Computed values

| Compound | Space group | System | Theory | Remark | Result | measured |
|---|---|---|---|---|---|---|
| SnO2 | - | (110)-cut slab, about 7 Å thick, with Nb for the outermost Sn | DFT (PBE) | - | ⟨dNN⟩ 1.948 Å; height difference Δz between the highest and lowest atoms 6.693 Å; substituent–host nearest-neighbor distance in the film 1.847 Å | - |
| cubic In | Im-3m | (110) surface plane, 8.1 Å film | PET-OMat-S (machine-learned potential) | - | γ_surf 0.25 J/m2 | In (phase not stated): mean surface energy 0.674 J/m² (high temperature, printed temperature unit doubtful) |
| orthorhombic VTaP2 | Imm2 | (010) surface plane, 8.2 Å film | PET-OMat-S (machine-learned potential) | - | γ_surf 2.54 J/m2 | - |
| monoclinic Sn2GeCSi8 | Cm | - | DFT (r2SCAN) | - | E_form 0.35 eV/atom | - |
| oP10-FeB4 | - | (010) surface plane, 10.6 Å film | DFT (PBE) | doubtful | γ_surf 3.44 J/m2 | - |
| tetragonal Ga2S2Te | I41md | substitutional Zn on the Ga site (ZnGa), 6.25% Zn | PBEsol0 | - | calculated largest Eg near the Fermi energy 2.490 eV; calculated HOMO-LUMO gap 0.984 eV; net spin magnetisation per cell 1 μB; largest local magnetic moment (spin contribution) 0.338 μB | - |
| tetragonal ordered NaBr0.75Cl0.25 | P4/mmm | under +1% of biaxial strain in the (001) plane | HSE06@PBE | - | calculated largest Eg near the Fermi energy 5.505 eV; calculated HOMO-LUMO gap 5.505 eV | - |
| tetragonal CuSnO2 | P4mm | free-standing 2D crystal, 1 layer | PBE+D3(BJ) | - | ⟨dNN⟩ 2.023 Å; height difference Δz between the highest and lowest atoms 1.567 Å; lattice parameter a 3.821 Å | - |
| rhombohedral PdRuSi4 | R-3m | (11-20) surface plane, 8.1 Å film | DFT (PBEsol) | - | calculated bandgap 0.00 eV | - |
| ordered BiSbSe0.5Te2.5 | - | neutral Te antisite on the Bi site (TeBi) in a sheet, 20-atom cell | DFT-LDA | - | calculated HOMO-LUMO gap 0.000 eV | - |
| Sn2GeSi21 | Cmm2 | - | DFT (PBE) | - | atomic volume 22.9 Å³ per atom | - |
| 3R-MoTe2 | - | free-standing 2D crystal, 4 layers | rVV10 | doubtful | ionization potential 4.94 eV | MoTe2 (P63/mmc): ionisation energy 4.9 eV ((0001) face, photoemission) |